* AlCdLa3S7 [P63], Cd_La[0], calculated in a cell of 24 atoms: DFT-r2SCAN mean radial shift ⟨Δr⟩ of the defect's first neighbours (negative if inward) 0.023 Å, max. displacement of host atoms 0.314 Å
* Sn4MgTe5 [C2/m], V_Sn[0] (site 1 of 2), calculated in a cell of 30 atoms: DFT-r2SCAN mean radial shift ⟨Δr⟩ of the defect's first neighbours (negative if inward) 0.019 Å, max. displacement of host atoms 0.159 Å
* AlIn7Sb8 [P1], V_Sb[0] (site 4 of 8), calculated in a cell of 32 atoms: DFT-r2SCAN mean radial shift ⟨Δr⟩ of the defect's first neighbours (negative if inward) -0.225 Å, max. displacement of host atoms 1.119 Å
* Zr3GaO [Cmcm], neutral Ga vacancy, 30-atom cell: DFT-r2SCAN mean radial shift ⟨Δr⟩ of the defect's first neighbours (negative if inward) -0.028 Å, max. displacement of host atoms 0.095 Å
* V3Ti5C4 [Cm], v_C[0] (site 3 of 4), calculated in a cell of 36 atoms: DFT-r2SCAN mean radial shift ⟨Δr⟩ of the defect's first neighbours (negative if inward) 0.019 Å, max. displacement of host atoms 0.118 Å
* CoFe5Ge6 [P2/m], V_Ge[0] (next to 2 Co and 4 Fe), calculated in a cell of 24 atoms: DFT-r2SCAN mean radial shift ⟨Δr⟩ of the defect's first neighbours (negative if inward) 0.007 Å, max. displacement of host atoms 0.246 Å
* Sn2Cu4Sc3 [P31m], V_Cu[0] (6-fold site), calculated in a cell of 27 atoms: DFT-r2SCAN mean radial shift ⟨Δr⟩ of the defect's first neighbours (negative if inward) -0.033 Å, max. displacement of host atoms 0.126 Å
* InBiSe2 [R3m], neutral Se vacancy (site 1 of 2), 28-atom cell: DFT-r2SCAN mean radial shift ⟨Δr⟩ of the defect's first neighbours (negative if inward) -0.075 Å, max. displacement of host atoms 0.182 Å
* Ir2Sr2O7 [Fd-3m], V_Ir[0], calculated in a cell of 44 atoms: DFT-r2SCAN (remark: doubtful) mean radial shift ⟨Δr⟩ of the defect's first neighbours (negative if inward) 0.162 Å, max. displacement of host atoms 0.192 Å
* Al4GaAu3La2 [P-4m2], Al_La[0], calculated in a cell of 30 atoms: DFT-r2SCAN mean radial shift ⟨Δr⟩ of the defect's first neighbours (negative if inward) -0.017 Å, max. displacement of host atoms 0.354 Å
* Hf4AlC3 [P63/mmc], neutral C vacancy (site 1 of 2), 48-atom cell: DFT-r2SCAN mean radial shift ⟨Δr⟩ of the defect's first neighbours (negative if inward) 0.096 Å, max. displacement of host atoms 0.097 Å
* Ag2SrTe2 [P-3m1], V_Ag[0], calculated in a cell of 45 atoms: DFT-PBEsol mean radial shift ⟨Δr⟩ of the defect's first neighbours (negative if inward) -0.074 Å, max. displacement of host atoms 0.098 Å
* BaClBr [Pnma], V_Br[0], calculated in a cell of 24 atoms: DFT-HSE06 mean radial shift ⟨Δr⟩ of the defect's first neighbours (negative if inward) -0.054 Å, max. displacement of host atoms 0.096 Å
* NbW3 [Fm-3m], neutral W vacancy (next to 4 Nb and 4 W), 32-atom cell: DFT-r2SCAN mean radial shift ⟨Δr⟩ of the defect's first neighbours (negative if inward) -0.048 Å, max. displacement of host atoms 0.112 Å
* Ta4WC2N3 [P3m1], neutral N-on-C antisite (next to 6 Ta), 40-atom cell: DFT-r2SCAN mean radial shift ⟨Δr⟩ of the defect's first neighbours (negative if inward) 0.008 Å, max. displacement of host atoms 0.012 Å
* NbTiHf2N4 [I-4m2], V_Hf[0] (site 2 of 2), calculated in a cell of 32 atoms: DFT-r2SCAN mean radial shift ⟨Δr⟩ of the defect's first neighbours (negative if inward) 0.030 Å, max. displacement of host atoms 0.149 Å
* Sn3TiS5Se3 [P1], V_Se[0] (site 1 of 3), calculated in a cell of 24 atoms: r2SCAN+D3(BJ) mean radial shift ⟨Δr⟩ of the defect's first neighbours (negative if inward) 0.126 Å, max. displacement of host atoms 0.375 Å
* Gd2SrO4 [Fd-3m], V_O[0], calculated in a cell of 28 atoms: DFT-PBEsol mean radial shift ⟨Δr⟩ of the defect's first neighbours (negative if inward) 0.078 Å, max. displacement of host atoms 0.098 Å
* MgSc2Hf [R-3m], neutral Hf vacancy, 36-atom cell: DFT-r2SCAN mean radial shift ⟨Δr⟩ of the defect's first neighbours (negative if inward) 0.045 Å, max. displacement of host atoms 0.114 Å
* Al4Au3MgSr2 [P-4m2], Au_Al[0] (site 2 of 3), calculated in a cell of 30 atoms: DFT-r2SCAN mean radial shift ⟨Δr⟩ of the defect's first neighbours (negative if inward) 0.163 Å, max. displacement of host atoms 0.167 Å
* Al2B4N5As [Cm], V_N[0] (site 1 of 5), calculated in a cell of 24 atoms: DFT-r2SCAN mean radial shift ⟨Δr⟩ of the defect's first neighbours (negative if inward) -0.039 Å, max. displacement of host atoms 0.355 Å
* ZnPt2Y [P4/mmm], Zn_Y[0], calculated in a cell of 32 atoms: DFT-r2SCAN mean radial shift ⟨Δr⟩ of the defect's first neighbours (negative if inward) -0.077 Å, max. displacement of host atoms 0.112 Å
* TiNiSi4 [C2/m], neutral Ti-on-Ni antisite, 36-atom cell: DFT-r2SCAN mean radial shift ⟨Δr⟩ of the defect's first neighbours (negative if inward) 0.120 Å, max. displacement of host atoms 0.403 Å
* Sn3Pt2RhLa3 [P31m], V_Sn[0], calculated in a cell of 27 atoms: DFT-r2SCAN mean radial shift ⟨Δr⟩ of the defect's first neighbours (negative if inward) 0.026 Å, max. displacement of host atoms 0.216 Å
* Rh5Ge7 [I4mm], neutral Rh vacancy (5-fold site), 36-atom cell: DFT-r2SCAN mean radial shift ⟨Δr⟩ of the defect's first neighbours (negative if inward) -0.108 Å, max. displacement of host atoms 0.177 Å
* CrPd5P [P4/mmm], neutral P vacancy, 28-atom cell: DFT-r2SCAN mean radial shift ⟨Δr⟩ of the defect's first neighbours (negative if inward) -0.010 Å, max. displacement of host atoms 0.030 Å
* MoTa6C7 [C2/m], V_Ta[0] (site 1 of 3), calculated in a cell of 42 atoms: DFT-r2SCAN mean radial shift ⟨Δr⟩ of the defect's first neighbours (negative if inward) 0.036 Å, max. displacement of host atoms 0.154 Å
* Pd3PtSb [C2/m], V_Sb[0], calculated in a cell of 30 atoms: DFT-PBEsol mean radial shift ⟨Δr⟩ of the defect's first neighbours (negative if inward) -0.064 Å, max. displacement of host atoms 0.290 Å
* Sn3Ge12Si [Pm], Ge_Sn[0] (next to 4 Ge), calculated in a cell of 32 atoms: DFT-r2SCAN mean radial shift ⟨Δr⟩ of the defect's first neighbours (negative if inward) -0.113 Å, max. displacement of host atoms 0.133 Å
* BiSc4Sb2 [I-42d], V_Sb[0], calculated in a cell of 28 atoms: DFT-r2SCAN mean radial shift ⟨Δr⟩ of the defect's first neighbours (negative if inward) 0.030 Å, max. displacement of host atoms 0.127 Å
* Ga5CuTe8 [C2], V_Ga[0] (site 3 of 4), calculated in a cell of 42 atoms: DFT-r2SCAN mean radial shift ⟨Δr⟩ of the defect's first neighbours (negative if inward) -0.136 Å, max. displacement of host atoms 0.183 Å
* BaSn2O3 [C2], neutral Ba vacancy (4-fold site), 36-atom cell: DFT-PBEsol mean radial shift ⟨Δr⟩ of the defect's first neighbours (negative if inward) 0.080 Å, max. displacement of host atoms 0.766 Å